| formula | symmetry | system | functional | remark | result |
|---|---|---|---|---|---|
| monoclinic HfO2 | P21/c | chromium incorporated on the hafnium sublattice, charge +1, spin 1/2, about C1 symmetry, nucleus: O with 1 Cr at 2.08 Å and 3 Hf at 2.17 to 2.44 Å, 2.08 Å from the atom with the most spin | DD-PBE0 on HSE06 geometries | - | isotropic ¹⁷O hyperfine coupling a 2.96 MHz; axial ¹⁷O hyperfine coupling b (A∥ = a + 2b) 5.12 MHz; quadrupole coupling eQVzz/h of ¹⁷O -3.57 MHz; net spin on the atom (in its Voronoi cell) -0.008 electrons |
| α-quartz SiO2 | - | interstitial iron, charge +1, spin 3/2, about C2 symmetry, nucleus: O with 2 Si at 1.61 to 1.63 Å, 2.95 Å from the atom with the most spin, mean of 2 alike | DD-PBE0 on HSE06 geometries | - | isotropic ¹⁷O hyperfine coupling a 1.02 MHz; axial ¹⁷O hyperfine coupling b (A∥ = a + 2b) -0.42 MHz; quadrupole coupling eQVzz/h of ¹⁷O -5.51 MHz; net spin on the atom (in its Voronoi cell) -0.001 electrons |
| α-Al2O3 | - | aluminum vacancy defect, charge +2, spin 3/2, about C1 symmetry, nucleus: O with 4 Al at 1.88 to 2.04 Å, 5.12 Å from the atom with the most spin | DD-PBE0 on HSE06 geometries | a lower, rearranged state exists; the state is in doubt | isotropic ¹⁷O hyperfine coupling a -10.2 MHz; axial ¹⁷O hyperfine coupling b (A∥ = a + 2b) -9.36 MHz; net spin on the atom (in its Voronoi cell) 0.158 electrons |